Computed values

Compound	Space group	Case	Method	Remark	Result
SrLuCuS3	No. 63	Mg substituting for Cu, growth conditions giving the lowest defect formation energy	r²SCAN with HSE06 band edges	-	ΔHf (EF = E_VBM + Eg/2) 0.90 eV
orthorhombic YF3	-	diffusion of interstitial Zn, q = 0	hybrid DFT (HSE06)	this method missed its lab check	migration barrier along [0 1 0] 0.41 eV
zircon-type HoAsO4	-	Cl substituting for O	r²SCAN with HSE06 band edges	-	emission FWHM at room temperature for hole capture in charge state -1 0.72 eV
Zr2NiP0.5As1.5	No. 194	random solid solution	DFT (r2SCAN)	-	V/N 17.1 A^3/atom